r²SCAN run on BaAg2SiTe3Se in Cm (remark: doubtful) finished: one-third of the trace of the high-frequency dielectric tensor = 7.653, static refractive index n(0) averaged over directions = 2.767